gaseous TaCl4(NSi2H6), name: tetrachloro(disilylamido)tantalum by binary-encounter-Bethe (BEB) theory on G0W0 levels//ωB97X-D3(BJ) (remark: not checked against measurements) => peak total electron-impact ionization cross section 28.5 Å², electron energy at the peak of the ionization cross section 68 eV